low-density a-InGaZnO4 model with ρ = 5.53 g·cm⁻³, O atom (bonded to 2 In and 2 Zn; 3.44 Å from the defect) at interstitial H (charge +1; as a hydroxyl; nearest metals In at 2.6 Å, In at 2.7 Å, Zn at 2.8 Å, Zn at 3.0 Å and In at 3.1 Å); r²SCAN (remark: not checked against measurements; a learned potential made the glass; without the cell's charged background, about 0.2 eV higher per unit of positive charge; with the core hole its sign may differ); initial-state O 1s binding-energy shift (relative to its element's mean in the defect-free film): 0.07 eV; initial-state O 1s binding-energy shift (relative to the same atom without the defect): -0.20 eV